Calculated properties

CaSn2O3 (Pnma, No. 62)
functional: HSE06+D3
computed smallest direct gap: 2.304 eV